{"formula": "Zr₈N₇", "sg": "#225", "xc": "r2SCAN", "enthalpy of formation [eV per atom]": -1.83}
{"formula": "YZr₆NbN₈", "sg": "#225", "xc": "PBEsol", "enthalpy of formation [eV per atom]": -1.84}
{"formula": "Mg₄TiO₅", "sg": "#13", "xc": "r²SCAN+U", "enthalpy of formation [eV per atom]": -2.93}
{"formula": "vanadia", "sg": "#85", "measured": "V2O5 (Pmmn): formation enthalpy -1562 kJ/mol, or -2.313 eV/atom (298 K)", "xc": "r²SCAN+U", "enthalpy of formation [eV per atom]": -2.30}
{"formula": "TiNbO₄", "sg": "#12", "xc": "r²SCAN+U", "enthalpy of formation [eV per atom]": -3.08}
{"formula": "Mo₄Si₂P₇", "sg": "#160", "xc": "optB88-vdW", "enthalpy of formation [eV per atom]": -0.43}
{"formula": "Ca3Fe5GaAs6", "sg": "P1", "xc": "r2SCAN", "enthalpy of formation [eV per atom]": -0.55}
{"formula": "SnGeSi₂", "sg": "#33", "xc": "r2SCAN", "enthalpy of formation [eV per atom]": 0.07}
{"formula": "Ti₇Ta₄N₁₂", "sg": "#12", "xc": "r2SCAN", "enthalpy of formation [eV per atom]": -1.67}
{"formula": "InGaP₂", "sg": "#33", "xc": "r2SCAN", "enthalpy of formation [eV per atom]": -0.43}
{"formula": "CsRb₂Ag₂GaS₄", "sg": "#14", "xc": "r²SCAN+rVV10", "enthalpy of formation [eV per atom]": -0.97}
{"formula": "Hg₃ZnS₄", "sg": "#31", "xc": "r²SCAN+rVV10", "enthalpy of formation [eV per atom]": -0.39}
{"formula": "Na₂AgAuO₄", "sg": "#10", "xc": "r2SCAN", "enthalpy of formation [eV per atom]": -0.85}
{"formula": "MnP-type CrP", "sg": "Pnma", "case": "no spin", "measured": "CrP (Pnma): formation enthalpy -106.7 kJ/mol (298 K, relative to red phosphorus)", "xc": "r2SCAN", "enthalpy of formation [eV per atom]": -0.43}
{"formula": "Nb₂B", "sg": "#136", "xc": "r2SCAN", "enthalpy of formation [eV per atom]": -0.29}
{"formula": "TiV2O7", "sg": "Pa-3", "xc": "r2SCAN", "enthalpy of formation [eV per atom]": -2.75}
{"formula": "NaHoTe₂", "sg": "#166", "xc": "r²SCAN+rVV10", "enthalpy of formation [eV per atom]": -1.56}
{"formula": "BeGa₂O₄", "sg": "#122", "xc": "r2SCAN", "enthalpy of formation [eV per atom]": -2.30}
{"formula": "Cs₃InSb₂", "sg": "#62", "xc": "r²SCAN+rVV10", "enthalpy of formation [eV per atom]": -0.61}
{"formula": "RaSnO₃", "sg": "#221", "xc": "HSE06", "enthalpy of formation [eV per atom]": -2.15}
{"formula": "YZr₂B₆", "sg": "#191", "xc": "r2SCAN", "enthalpy of formation [eV per atom]": -0.93}
{"formula": "PbMoO4", "sg": "P21/c", "measured": "PbMoO4 (wulfenite, I41/a): formation enthalpy -1051.9 kJ/mol (298.15 K)", "xc": "r2SCAN", "enthalpy of formation [eV per atom]": -1.93}
{"formula": "zinc carbodiimide", "sg": "#122", "xc": "r2SCAN", "enthalpy of formation [eV per atom]": -0.15}
{"formula": "Co₃Mn₇O₁₁", "sg": "#4", "xc": "r²SCAN+U", "enthalpy of formation [eV per atom]": -1.70}